{"formula": "amorphous InGaZnO4 (cooled at 270 K/ps)", "case": "Ga atom (bonded to 4 O; 2.78 Å from the defect) at an O vacancy (charge +2; the missing O was bonded to 3 In and 1 Ga; nearest metals In at 2.0 Å, In at 2.2 Å, Ga at 2.8 Å, In at 2.8 Å and In at 3.5 Å)", "xc": "LAK on r2SCAN geometries", "remark": "such values missed their lab check; a learned potential made the glass; the structure isn't a minimum in HSE06; includes a lasting rearrangement of the glass", "quadrupole coupling C_Q of ⁷¹Ga [MHz]": 21.2}